First-principles data

HfNF (space group F-43m), -1.2% axial strain in the [111] direction | PBEsol | softest optical mode frequency at q = 0 (negative if unstable) 248.6 1/cm | mean electronic dielectric constant ε∞ 6.136
Pt2Co3Si10 (space group R-3m) | PET-OMat-S (machine-learned potential) | softest optical mode frequency at q = 0 (negative if unstable) 27.31 1/cm
Cs2BaSnBr2Cl4 (space group I4/mmm) | rev-vdW-DF2 | softest optical mode frequency at q = 0 (negative if unstable) -58.08 1/cm
bismuth sulphide (space group R-3m), under biaxial strain of -0.75% in the (0001) plane | r2SCAN+D3(BJ) | softest optical mode frequency at q = 0 (negative if unstable) 41.89 1/cm
bismuth(III) iodide, nanosheet | r2SCAN | softest optical mode frequency at q = 0 (negative if unstable) 29.13 1/cm
CaF2-type cobalt disilicide, under biaxial strain of +1.5% in the (001) plane | PBE | softest optical mode frequency at q = 0 (negative if unstable) 306.2 1/cm
Tl2Ga2SSe3 (space group P3m1) | PBE+D3(BJ) | softest optical mode frequency at q = 0 (negative if unstable) 17.99 1/cm
1T-tantalum(IV) selenide, under biaxial strain of -3% in the (0001) plane | LDA | softest optical mode frequency at q = 0 (negative if unstable) 158.5 1/cm
WMoS2Se2 (space group P-6m2), at 8 GPa | SevenNet-l3i5+D3(BJ) (machine-learned potential) | softest optical mode frequency at q = 0 (negative if unstable) 28.09 1/cm
GeBiSbSe4 (space group I-4m2) | MACE-MPA-0 (machine-learned potential) | softest optical mode frequency at q = 0 (negative if unstable) -120.8 1/cm
InGaSb2 (space group P3m1) | r2SCAN+rVV10 | softest optical mode frequency at q = 0 (negative if unstable) 29.64 1/cm
Cd4SSeTe2 (space group Pm) | Stillinger-Weber (force field) | softest optical mode frequency at q = 0 (negative if unstable) 58.25 1/cm
lead metastannate (space group Amm2), under biaxial strain of +0.75% in the (010) plane | PBE | softest optical mode frequency at q = 0 (negative if unstable) -62.58 1/cm
AlB2-type magnesium diboride | PBEsol | softest optical mode frequency at q = 0 (negative if unstable) 344.0 1/cm
TiZr2SiO8 (space group I-4) | SevenNet-0 (machine-learned potential) | softest optical mode frequency at q = 0 (negative if unstable) 126.8 1/cm
zincblende cadmium(II) selenide, under biaxial strain of +1.5% in the (111) plane | PBEsol | softest optical mode frequency at q = 0 (negative if unstable) 162.6 1/cm